Computed values

orthorhombic BeSiN2 (Pmc2_1, no. 26) / DFT-HSE06 / calculated least direct gap 7.02 eV / density 3.28 g/cm³ / energy above competing phases -137 meV/atom [experimental value: BeSiN2 (wurtzite, P63mc): density = 3.24 g/cm³ (calculated from lattice parameters, X-ray)]
tetragonal ZrGeSb (P4/nmm, no. 129) / DFT-r2SCAN / density 7.45 g/cm³ / states at Fermi level 0.32 per eV per atom
monoclinic K2Y4Cu4Se9 (C2/m, no. 12) / r2SCAN+rVV10 / formation energy -1.51 eV per atom
Mn11Cu2Ga7 (P4/mmm) / DFT-r2SCAN / volume 14.1 Å³ per atom
Mn2FeO6 (P1) / r2SCAN+U / formation energy -1.62 eV per atom
rhombohedral WIrB6 (R3m, no. 160) / DFT-PBE / density 9.72 g/cm³ / energy above competing phases 198 meV/atom / cohesive energy 6.66 eV/atom / states at Fermi level 0.26 per eV per atom
ZrBr2 (R3m) / r2SCAN+rVV10 / density 5.59 g/cm³ / energy above competing phases -64 meV/atom / cohesive energy 4.50 eV/atom [experimental value: ZrBr2 (phase not stated): density = 5 g/cm³]
tetragonal KBeGaAs2 (I-4m2, no. 119) / r2SCAN+rVV10 / calculated band gap 0.81 eV
NaHF(BF4) (P-1) / DFT-r2SCAN / volume 12.7 Å³ per atom
rhombohedral TlCd2SbTe4 (R-3m, no. 166) / r2SCAN+rVV10 / density 6.38 g/cm³ / energy above competing phases 51 meV/atom / cohesive energy 2.56 eV/atom
cubic Pt4Zn5Ga3 (P-43m, no. 215) / DFT-r2SCAN / formation energy -0.50 eV per atom
orthorhombic VMnP2 (Pmc2_1, no. 26) / DFT-r2SCAN (remark: the magnetic order is undecided) / net magnetic moment 0.47 μB per atom
orthorhombic BaZnSb (Immm, no. 71) / DFT-r2SCAN / net magnetic moment 0.00 μB per atom
1T-TaSe2 / DFT-PBE / density 7.70 g/cm³ / energy above competing phases 21 meV/atom / cohesive energy 5.26 eV/atom / states at Fermi level 0.58 per eV per atom [experimental value: density = 8.569 g/cm³ (1T)]
tetragonal ZnMn2O4 (I4_1/a, no. 88) / DFT-PBE / density 5.20 g/cm³ / cohesive energy 4.65 eV/atom [experimental value: ZnMn2O4 (hetaerolite, I41/amd): density = 5.18 g/cm³]
tetragonal AgBi2 (I4/mcm, no. 140) / DFT-r2SCAN / shear modulus 10 GPa / Young's modulus 30 GPa